With PBE+D3(BJ), we obtain for Al1 B1 N2 in P-3m1, trigonal (at 1.5 GPa) a hole effective mass m<sub>h</sub>* harmonically averaged over directions of 2.429 mₑ. Calculations on ilmenite sodium bismuthate in R-3, rhombohedral (+1.8% shear strain between [11-20] and [1-100]) with PBEsol (remark: doubtful) yield a hole effective mass m<sub>h</sub>* harmonically averaged over directions of 4.344 mₑ. With PBE+D3(BJ), we obtain for CdSnS2 in R3m (+1.5% uniaxial strain along [1-100], other dimensions held) a hole effective mass m<sub>h</sub>* harmonically averaged over directions of 0.469 mₑ, a strain energy of 0.680 meV/atom and a uniaxial stress σ (positive in tension) of 0.726 GPa. With revPBE+D3(BJ), we obtain for As1 O10 P1 Sb2 in C2, monoclinic (-2.25% uniaxial strain along [001], other dimensions held) a hole effective mass m<sub>h</sub>* harmonically averaged over directions of 2.626 mₑ. With LDA, we obtain for Ge5 Si1 in Imm2, orthorhombic (+1.5% biaxial strain in the (001) plane) (remark: doubtful: the gap is so narrow that the bands may be inverted) a hole effective mass m<sub>h</sub>* harmonically averaged over directions of 0.070 mₑ. Calculations on Al2 As3 Ga1 in Cc, monoclinic with PBE yield a hole effective mass m<sub>h</sub>* harmonically averaged over directions of 0.192 mₑ. Calculations on Ge1 O6 Si1 Zr1 in P2, monoclinic (at 5 GPa) with r2SCAN (remark: doubtful) yield a hole effective mass m<sub>h</sub>* harmonically averaged over directions of 2.668 mₑ. With r2SCAN, we obtain for Hf1 O8 Sn3 in Pmmm, orthorhombic a hole effective mass m<sub>h</sub>* harmonically averaged over directions of 1.546 mₑ. With GFN1-xTB (tight binding), we obtain for Ge5 Si4 Sn1 in Cm, monoclinic (+2.4% uniaxial strain along [001], other dimensions held) a hole effective mass m<sub>h</sub>* harmonically averaged over directions of 0.153 mₑ, a strain energy of 5.531 meV/atom and a uniaxial stress σ (positive in tension) of 3.020 GPa. With LDA, we obtain for O10 Ta3 V1 in Pm, monoclinic a hole effective mass m<sub>h</sub>* harmonically averaged over directions of 2.732 mₑ. With r2SCAN+rVV10, we obtain for Ba3 O9 Ti2 Zr1 in Pmm2, orthorhombic (remark: doubtful) a hole effective mass m<sub>h</sub>* harmonically averaged over directions of 1.344 mₑ. With GLLB-SC, we obtain for S1 Se1 Zn2 in P-4m2, tetragonal (-0.75% biaxial strain in the (110) plane) a hole effective mass m<sub>h</sub>* harmonically averaged over directions of 0.401 mₑ. Calculations on AsTaO4 in Cmmm with LDA yield a hole effective mass m<sub>h</sub>* harmonically averaged over directions of 1.729 mₑ. Calculations on Mg4TiSiO8 in F-43m with PBE yield a hole effective mass m<sub>h</sub>* harmonically averaged over directions of 2.262 mₑ. Calculations on TlInSeTe in Ima2 (+1% biaxial strain in the (010) plane) with PBE yield a hole effective mass m<sub>h</sub>* harmonically averaged over directions of 0.340 mₑ, a strain energy of 0.843 meV/atom and an average in-plane stress (σ<sub>xx</sub> + σ<sub>yy</sub>)/2 (tensile > 0) of 0.397 GPa. With LDA, we obtain for Hg2 Mg1 S3 in P3m1, trigonal a hole effective mass m<sub>h</sub>* harmonically averaged over directions of 0.143 mₑ, a Hill shear modulus of 15.29 GPa, a Hill Young's modulus E<sub>H</sub> of 42.47 GPa, a C<sub>11</sub> of 91.58 GPa, a C<sub>12</sub> of 55.06 GPa and a C<sub>13</sub> of 47.20 GPa.